* ScAl in Pm-3m, cubic, freestanding 0.45-nm-diameter nanowire oriented along the [110] direction, 4 atoms per unit cell, composition Al2Sc2: DFT (r2SCAN) (remark: this method missed its lab check on elements' work functions; magnetic here, unlike the bulk, perhaps spuriously; counted from a Fermi level inside its gap) electron work function 3.30 eV
* dinickel silicide (Ni2Si) in Pnma, orthorhombic, free-standing (001) slab, 1.05 nm thick,, 18-atomic-layer slab, Ni-terminated on both sides, unrelaxed spacing of 0.64 Å to the subsurface Si layer: PBEsol on rescaled r2SCAN geometries (remark: this method missed its lab check on elements' work functions) electron work function 4.74 eV
* Al2Sc in Fd-3m, free-standing 0.65 nm thick (111) film, 5 atomic layers, both faces Al-terminated and cut 1.64 Å above the next Sc layer: DFT (r2SCAN) (remark: this method missed its lab check on elements' work functions) electron work function 4.50 eV
* Pd2Si in P-62m, free-standing 1.68 nm thick (10-10) film, 21 atomic layers, both faces Pd-terminated and cut 0.34 Å above the next Si layer: DFT (r2SCAN) (remark: this method missed its lab check on elements' work functions) electron work function 4.65 eV
* OsAl in Pm-3m, cubic, free-standing (110) slab, 2.97 nm thick,, 14-layer slab: PBEsol on rescaled r2SCAN geometries (remark: this method missed its lab check on elements' work functions) electron work function 4.97 eV
* adlayer of cod on Al/Cu-terminated η2-CuAl(001) (axes b < c < a), 1.23 nm² cell, cod: 1,5-cyclooctadiene: rev-vdW-DF2 electron work function at a surface coverage of 0.8 nm⁻² 4.24 eV, Bader net charge per adsorbed species (mean) at 0.8/nm² -1.31 e, electron work function at a surface coverage of 1.6 nm⁻² 4.37 eV, Bader net charge per adsorbed species (mean) at 1.6/nm² -1.30 e, electron work function at a surface coverage of 2.4 nm⁻² 4.53 eV, Bader net charge per adsorbed species (mean) at 2.4/nm² -1.28 e
* iridium (Ir) in Fm-3m, cubic, freestanding 2.15-nm-diameter nanowire oriented along the [110] direction, 69-atom repeat unit: DFT (r2SCAN) (remark: this method missed its lab check on elements' work functions) electron work function 5.40 eV
* Mo3Al in Pm-3n, cubic, free-standing (100) slab, 1.42 nm thick,, 11-layer slab, Al/Mo-terminated on both sides: PBEsol on rescaled r2SCAN geometries (remark: this method missed its lab check on elements' work functions) electron work function 4.71 eV
* RuSi in Pm-3m, free-standing 3.06 nm thick (100) film, 21 atomic layers, both faces Si-terminated: PBEsol on rescaled r2SCAN geometries (remark: this method missed its lab check on elements' work functions) electron work function 5.45 eV
* titanium disilicide (TiSi2) in Cmcm, orthorhombic, freestanding 1.23-nm-diameter nanowire oriented along the [001] direction, 30 atoms per unit cell, composition Ti10Si20: RPBE on rescaled r2SCAN geometries (remark: this method missed its lab check on elements' work functions) electron work function 3.82 eV
* Ni2Al3 in P-3m1, trigonal, freestanding 0.85-nm-diameter nanowire oriented along the [2-1-10] direction, 17 atoms per unit cell, composition Al10Ni7: DFT (r2SCAN) (remark: this method missed its lab check on elements' work functions) electron work function 4.16 eV
* initially clean Pd(111) after adsorption of 15.3 Br atoms per nm², cell area 0.79 nm²: r2SCAN+rVV10 (remark: a rebuilt layer, which a real surface needn't reach; its electronic state is in doubt; r2SCAN+rVV10's magnetism here may be an artefact; this method missed its lab check on level shifts) E_vac − E_F 5.59 eV, ΔΦ relative to the unmodified surface 0.33 eV